{"formula": "hexagonal tungsten carbide", "case": "relaxed using the r2SCAN functional", "xc": "HSE06 + Boltzmann transport with a constant mean free path", "remark": "the same calculation in r2SCAN missed its lab check", "effective carrier density derived from the magnitude of the averaged Hall coefficient at 295 K [×10²² cm⁻³]": 0.457, "295 K Hall mobility per nm of MFP [cm² V⁻¹ s⁻¹]": 3.39}
{"formula": "molybdenum borocarbide", "sg": "Cmcm", "case": "r2SCAN-relaxed structure, c < a < b", "xc": "PBEsol + Boltzmann transport with a constant mean free path", "remark": "the same calculation in r2SCAN missed its lab check; the lattice has imaginary phonons at 295 K in one or more functionals; so anisotropic that a polycrystal's value can lie far from the mean", "effective carrier density derived from the magnitude of the averaged Hall coefficient at 295 K [×10²² cm⁻³]": 3.16, "295 K Hall mobility per nm of MFP [cm² V⁻¹ s⁻¹]": 1.76}
{"formula": "intermetallic LaCoAl4", "sg": "Pmma", "case": "r²SCAN geometry, b < c < a setting", "xc": "HSE06 + Boltzmann transport with a constant mean free path", "remark": "the same calculation in r2SCAN missed its lab check", "effective carrier density derived from the magnitude of the averaged Hall coefficient at 295 K [×10²² cm⁻³]": 0.227, "295 K Hall mobility per nm of MFP [cm² V⁻¹ s⁻¹]": 3.50}
{"formula": "intermetallic Sc5Sn3", "sg": "P63/mcm", "case": "relaxed using the r2SCAN functional", "xc": "r2SCAN + Boltzmann transport with a constant mean free path", "remark": "this method missed its lab check", "effective carrier density derived from the magnitude of the averaged Hall coefficient at 295 K [×10²² cm⁻³]": 1.23, "295 K Hall mobility per nm of MFP [cm² V⁻¹ s⁻¹]": 1.38}